DFT results

SrCr2O5 [P21/m, no. 11] / GGA-PBEsol / average distance from the Cr site to its first coordination shell: 1.669 Å